DFT results

- N₂H₄ adsorbed on the (321) face of molybdenum with an existing adlayer of 1.8 acac/nm², 1.67 nm² cell, acac: acetylacetonate: rev-vdW-DF2 (remark: the layer has a lower arrangement that the search missed) minimum bond length from adsorbed-species nitrogen to surface molybdenum 2.29 Å, largest N-H bond length inside the adsorbate 1.05 Å, d(N–N) in the adsorbate 1.45 Å